[hybrid DFT (HSE06)] threefold-coordinated oxygen vacancy adjacent to Al in 4 nm HfO2 on 3 nm SiO2: binding energy = 1.31 eV